Calculated properties

## the reaction Ni(CH2CHCH2)(Cp)* → Ni(cyclo[CCHCHCHCH])(CH2CHCH2)* + H* on Si-terminated NiSi2(111) precovered with 5.2 CH3 per nm², 1.15 nm² cell
RPBE//rev-vdW-DF2 results
remark: only an estimate, as no saddle converged; the reactant is unbound in this method, so this means little
activation barrier from the adsorbed reactant: 0.99 eV

## the reaction CH3CNCH(CH2)CH2* → CH2CH(CH2)N* + CH3C* on Al-terminated NiAl(100)
optB88-vdW//rev-vdW-DF2 results
remark: the same calculation in rev-vdW-DF2 missed its lab check
activation barrier from the adsorbed reactant: 0.53 eV